Crystal; Space group; Case; Method; Remark; Result; experiment
T2-MgAl₂C₂; -; Li_Mg center, on 1 of 9 sublattice sites; DFT (r2SCAN); -; "cell length a 3.375 Å; c-axis lattice parameter 5.744 Å; mean distance between the dopant and its 12 nearest neighbours 2.627 Å; volume change per atom -0.213 %"; -
NbWS4; Pm; -; PBE+D3(BJ); -; "cell length a 5.611 Å; lattice parameter b 3.231 Å; c-axis lattice parameter 6.171 Å; crystal density 6.310 g/cc; mean nearest-neighbour distance 2.417 Å; conventional unit-cell parameter β 107.7 deg"; -
beta-MgCl₂; -; Ag_Mg center, on 1 of 9 sublattice sites; PBE+D3(BJ); -; "cell length a 3.629 Å; c-axis lattice parameter 5.781 Å; mean distance between the dopant and its 6 nearest neighbours 2.600 Å; volume change per atom -0.024 %"; -
rhombohedral Y₂Sc₂AlN₅; R3m; O_N center (next to 6 Y), on 1 of 15 sublattice sites; DFT (PBEsol); -; "cell length a 3.221 Å; c-axis lattice parameter 39.26 Å; mean distance between the dopant and its 6 nearest neighbours 2.381 Å; volume change per atom -0.535 %"; -
MgCdTe2; P-4m2; -; DFT (PBEsol); -; "cell length a 4.580 Å; c-axis lattice parameter 6.442 Å"; -
hexagonal ZrSeTe; P6̄m2; -; PBE+D3(BJ); -; "cell length a 3.747 Å; c-axis lattice parameter 13.16 Å"; -
monoclinic TiSnSe₄; P2/m; Bi_Sn center, on 1 of 4 sublattice sites; PBE+D3(BJ); -; "cell length a 5.780 Å; lattice parameter b 3.680 Å; c-axis lattice parameter 6.636 Å; mean distance between the dopant and its 6 nearest neighbours 2.856 Å; volume change per atom 1.253 %"; -
hexagonal graphite (C); -; Li_C center (site 1 of 2), 3.57% Li substitution; r²SCAN+rVV10; doubtful: the cell's symmetry or starting geometry may have kept it from a lower structure; "cell length a 2.502 Å; c-axis lattice parameter 6.681 Å; mean distance between the dopant and its 3 nearest neighbours 1.705 Å; volume change per atom 3.779 %"; -
TiSiO4; F-43m; Al substituting for Si, 1 in 4; DFT (PBEsol); -; "cell length a 7.981 Å; mean distance between the dopant and its 4 nearest neighbours 1.748 Å; volume change per atom 2.805 %"; -
orthorhombic WSi₂; Fmmm; -; DFT (PBE); -; "cell length a 4.566 Å; lattice parameter b 4.568 Å; c-axis lattice parameter 7.868 Å; crystal density 9.713 g/cc; mean nearest-neighbour distance 2.612 Å; mean bond length at the W site for 10-fold coordination 2.629 Å"; WSi2 (MoSi2 type (C11b), I4/mmm): density = 9.75 g/cm³ (X-ray density)
trigonal In₂AlN₃; P3m1; Ge_Al center (site 2 of 2), on 1 of 6 sublattice sites; DFT (PBEsol); -; "cell length a 3.399 Å; c-axis lattice parameter 16.70 Å; mean distance between the dopant and its 4 nearest neighbours 1.979 Å; volume change per atom 1.079 %"; -
wurtzite AlAs; P6₃mc; -; DFT (PBE); -; "cell length a 4.042 Å; c-axis lattice parameter 6.642 Å; crystal density 3.602 g/cc; mean nearest-neighbour distance 2.478 Å; mean bond length at the As site for 4-fold coordination 2.480 Å"; AlAs (zincblende, F-43m): density = 3.7 g/cm³ (298 K)
trigonal V₃Co₂NiSi₃; P3m1; -; DFT (PBE); -; "cell length a 3.826 Å; c-axis lattice parameter 9.642 Å"; -
trigonal ordered Zr₀.₅Ti₀.₅S₂; P3̄m1; Ga_Ti center, on 1 of 4 sublattice sites; PBE+D3(BJ); -; "cell length a 3.534 Å; c-axis lattice parameter 11.09 Å; mean distance between the dopant and its 6 nearest neighbours 2.470 Å; volume change per atom 0.158 %"; -
W2MoN3; Pmn21; O substituting for N (next to 3 Mo and 3 W), 8.33% O; DFT (PBE); -; "cell length a 2.871 Å; lattice parameter b 8.726 Å; c-axis lattice parameter 4.995 Å; mean distance between the dopant and its 6 nearest neighbours 2.317 Å; volume change per atom 1.534 %"; -
tetragonal SrCo₂As₂; I4/mmm; Pt_Co center, on 1 of 10 sublattice sites; DFT (PBE); -; "cell length a 4.008 Å; c-axis lattice parameter 11.64 Å; mean distance between the dopant and its 4 nearest neighbours 2.503 Å; volume change per atom 1.596 %"; -
ordered SiAs₀.₅P₀.₅; -; two-dimensional crystal; DFT (PBE); -; "cell length a 3.616 Å; lattice parameter b 20.96 Å; separation of the outermost nuclei along the surface normal 4.800 Å"; -
cubic TiNbCo₄; F4̄3m; -; DFT (PBEsol); -; cell length a 6.592 Å; -
cubic CoNi₃Si₈; Pm3̄m; -; DFT (PBEsol); -; cell length a 5.357 Å; -
CsCl-type CsI; Pm-3m; -; DFT (PBE); -; cell length a 4.670 Å; a = 4.56 Å (CsCl type (B2), 298 K)
monoclinic Ni₃Cu; C2/m; -; DFT (PBEsol); -; "cell length a 4.262 Å; lattice parameter b 2.459 Å; c-axis lattice parameter 8.191 Å; crystal density 9.411 g/cc; mean nearest-neighbour distance 2.444 Å; mean bond length at the Ni site for 12-fold coordination 2.459 Å"; -
cubic Ti₃InN₄; Pm3̄m; -; DFT (PBEsol); -; cell length a 4.333 Å; -
ScAu2; I4/mmm; -; DFT (PBEsol); -; "cell length a 3.513 Å; c-axis lattice parameter 8.724 Å; crystal density 13.54 g/cc; mean nearest-neighbour distance 2.854 Å; closest atom–atom distance 2.850 Å"; a = 3.508, c = 8.725 Å (MoSi2 type)
hexagonal BaAl₂P₂; P6₃/mmc; As_P center, on 1 of 12 sublattice sites; DFT (PBE); -; "cell length a 3.985 Å; c-axis lattice parameter 17.92 Å; mean distance between the dopant and its 3 nearest neighbours 2.561 Å; volume change per atom 0.775 %"; -
GeSi5N8; Pm; O substituting for N (site 6 of 8), 1 in 16; DFT (PBEsol); -; "cell length a 7.693 Å; lattice parameter b 2.954 Å; c-axis lattice parameter 7.728 Å; mean distance between the dopant and its 3 nearest neighbours 1.811 Å; volume change per atom 1.132 %"; -
Pt3Ge2; Cmcm; Bi substituting for Ge (7-fold site), 12.5% Bi; DFT (PBEsol); -; "cell length a 3.464 Å; lattice parameter b 12.42 Å; c-axis lattice parameter 7.663 Å; mean distance between the dopant and its 7 nearest neighbours 2.756 Å; volume change per atom 3.095 %"; -
ordered Mg₀.₇₅Cd₀.₂₅; -; (111) surface slab, ≈13-Å-thick layer; DFT (PBEsol); -; "cell length a 6.227 Å; mean nearest-neighbour distance 3.103 Å; separation of the outermost nuclei along the surface normal 10.32 Å"; -
BPC₂; -; (110) surface slab, film thickness ca. 11 Å, Miller indices {112} referred to the underlying tetragonal lattice; DFT (PBEsol); -; "cell length a 4.010 Å; lattice parameter b 5.722 Å; mean nearest-neighbour distance 1.646 Å; separation of the outermost nuclei along the surface normal 10.63 Å"; -
chalcopyrite BeSiAs₂; -; -; DFT (r2SCAN); -; "cell length a 5.338 Å; c-axis lattice parameter 10.65 Å; crystal density 4.091 g/cc; mean nearest-neighbour distance 2.285 Å; closest atom–atom distance 2.259 Å"; -
Zr2Fe; I4/mcm; Mn substituting for Fe, 1 in 8; DFT (r2SCAN); -; "cell length a 6.229 Å; c-axis lattice parameter 5.752 Å; mean distance between the dopant and its 10 nearest neighbours 2.740 Å; volume change per atom 0.148 %"; -
tetragonal AlVO₄; I4̄m2; Pb_Al center, on 1 of 5 sublattice sites; DFT (PBE); -; "cell length a 3.665 Å; c-axis lattice parameter 10.28 Å; volume change per atom 10.30 %"; -
trigonal BeGeAs₂; P3m1; -; DFT (PBEsol); -; "cell length a 3.808 Å; c-axis lattice parameter 6.287 Å; crystal density 4.869 g/cc; mean nearest-neighbour distance 2.302 Å; closest atom–atom distance 2.240 Å"; -